N2 adsorbed on the clean Si-Co-Si-terminated CoSi2(111) surface, coverage 0.91 per nm², intact
functional: r²SCAN+rVV10
sum of the net atomic Bader charges over the adsorbate: -0.26 e
adsorbate-induced work function change: -0.03 eV

AlMeCl2 adsorbed on fluorinated α-Al2O3(0001), with 15.3 bridging F per nm², coverage 0.73 per nm², intact
functional: r²SCAN+rVV10
sum of the net atomic Bader charges over the adsorbate: 0.04 e
adsorption-induced change in vacuum level, ΔE_vac: 0.19 eV

ZrCl4 adsorbed on a β-Si3N4(0001) surface terminated with 6.0 OH nm⁻² and 6.0 NH nm⁻², coverage 0.67 per nm², intact
functional: r²SCAN+rVV10
remark: the surface is metastable, as it has a lower form; a bond of the surface opens
sum of the net atomic Bader charges over the adsorbate: -0.14 e
adsorption-induced change in vacuum level, ΔE_vac: 0.43 eV

Mo(NH)(CO)3 adsorbed on Mo/N-terminated β-Mo2N(001)
functional: rev-vdW-DF2
Bader net charge Q_ads: -1.99 e
Δφ on adsorption at 1.08 nm² per adsorbate: 0.73 eV
highest adsorbate normal-mode frequency (harmonic approximation): 3363 1/cm

BH3 adsorbed on hydroxylated monoclinic HfO2(-111), with 2.3 terminal OH and 2.3 bridging OH per nm², coverage 0.76 per nm², intact
functional: r²SCAN+rVV10
sum of the net atomic Bader charges over the adsorbate: 0.08 e
adsorption-induced change in vacuum level, ΔE_vac: 0.22 eV

C2H2 adsorbate on the clean (0001) surface of cobalt, coverage 1.19 per nm², intact
functional: r²SCAN+rVV10
remark: some Bader basins are ill defined
sum of the net atomic Bader charges over the adsorbate: -0.83 e

aniline adsorbed on bare amorphous InGaZnO4, coverage 0.86 per nm², intact
functional: r²SCAN+rVV10
remark: one small patch, and a learned potential made the glass
sum of the net atomic Bader charges over the adsorbate: 0.15 e
adsorption-induced change in vacuum level, ΔE_vac: -1.02 eV

H2 on Si(111) terminated by one H atom per surface Si atom, coverage 0.87 per nm², intact
functional: r²SCAN+rVV10
sum of the net atomic Bader charges over the adsorbate: 0.00 e
adsorption-induced change in vacuum level, ΔE_vac: -0.01 eV

Pt(PF3)3 adsorbed on Si-terminated PtSi(011) (axes b < a < c)
functional: rev-vdW-DF2
Bader net charge Q_ads: -0.29 e
Δφ on adsorption at 1.58 nm² per adsorbate: -0.01 eV
highest adsorbate normal-mode frequency (harmonic approximation): 851 1/cm

GaMe2(OiPr) adsorbed on bare Cu(111), coverage 0.67 per nm², intact
functional: r²SCAN+rVV10
sum of the net atomic Bader charges over the adsorbate: -0.22 e
adsorbate-induced work function change: -0.49 eV

bare Ge(111)-(2×2) with adatoms and rest atoms, with adsorbed NH3, coverage 0.60 per nm², intact
functional: r²SCAN+rVV10
remark: a bond of the surface opens
sum of the net atomic Bader charges over the adsorbate: 0.15 e
adsorption-induced change in vacuum level, ΔE_vac: -0.50 eV

SiMe3(NMe2) adsorbed on bare Cu2O(111), coverage 0.81 per nm², intact
functional: r²SCAN+rVV10
remark: the surface is metastable, as it has a lower form
sum of the net atomic Bader charges over the adsorbate: 0.12 e
adsorption-induced change in vacuum level, ΔE_vac: -1.20 eV